Computed values

Q: What does DFT (r2SCAN) give for zirconium tantalum carbide (Zr3TaC4) (space group Cmmm, No. 65)?
A: The phonon contribution to the Helmholtz free energy (T = 50 K) is 70 meV per atom, the phonon contribution to the Helmholtz free energy (T = 100 K) is 69 meV per atom, the phonon contribution to the Helmholtz free energy (T = 200 K) is 61 meV per atom, the phonon contribution to the Helmholtz free energy (T = 298 K) is 46 meV per atom, the phonon contribution to the Helmholtz free energy (T = 600 K) is -35 meV per atom and the phonon contribution to the Helmholtz free energy (T = 1000 K) is -197 meV per atom.

Task: estimate the DFT (r2SCAN) result for Sr3MgGe2O8 (space group C2/c) (at 300 K).
Answer: a-axis lattice thermal conductivity of a single 100 nm grain 1.4 W/(m·K), single-grain lattice thermal conductivity κl (b axis, 100 nm grain) 1.3 W/(m·K) and intragrain lattice thermal conductivity along c for a grain size of 100 nm 1.5 W/(m·K)

Task: estimate the HSE06+SOC result for electrons in Ge1 Si3 (space group P-4m2, No. 115).
Answer: Seebeck coefficient at 300 K and a carrier concentration of 1e+18 cm⁻³ -375 uV/K, Seebeck coefficient at 300 K and a carrier concentration of 1e+19 cm⁻³ -196 uV/K, Seebeck coefficient at 300 K and a carrier concentration of 1e+20 cm⁻³ -99 uV/K and Seebeck coefficient at 300 K and a carrier concentration of 1e+21 cm⁻³ -38 uV/K

Q: What does DFT (r2SCAN) give for vanadia (V2O5) (space group Cc, No. 9)?
A: The distance between the nearest vanadium and oxygen atoms is 1.57 Å.

Task: estimate the r2SCAN+rVV10 result for Zr2Se3S3 (space group Pm) (at 600 K).
Answer: median heat-carrier speed in the most thermally conductive direction 2.2 km/s and median phonon lifetime (heat-carrying modes, κ_max direction) 8.9 ps

Task: estimate the r2SCAN+rVV10 result for Br4 Cl2 Cs2 Ir1 (space group I4/mmm, No. 139).
Answer: 298 K rms displacement ⟨u_c²⟩^(1/2) of cesium atoms 0.164 Å, rms thermal displacement of Cs atoms normal to the c axis at 298 K 0.173 Å, 298 K rms displacement ⟨u_c²⟩^(1/2) of iridium atoms 0.143 Å, rms thermal displacement of Ir atoms normal to the c axis at 298 K 0.147 Å, 298 K rms displacement ⟨u_c²⟩^(1/2) of bromine atoms 0.174 Å and rms thermal displacement of Br atoms normal to the c axis at 298 K 0.158 Å

Q: What does HSE06+SOC give for holes in BaThBr6 (space group Pmma)?
A: The Seebeck coefficient at 300 K and a carrier concentration of 1e+18 cm⁻³ is 584 uV/K, the Seebeck coefficient at 300 K and a carrier concentration of 1e+19 cm⁻³ is 387 uV/K, the Seebeck coefficient at 300 K and a carrier concentration of 1e+20 cm⁻³ is 202 uV/K and the Seebeck coefficient at 300 K and a carrier concentration of 1e+21 cm⁻³ is 67 uV/K.

Q: What does DFT (r2SCAN) give for bismuth aluminum oxide (BiAlO3) (space group Pcca, No. 54) (temp. 600 K)?
A: The median phonon MFP for thermal transport is 5.3 nm, the median speed of heat-carrying phonons is 2.2 km/s and the median heat-carrier lifetime is 3.5 ps.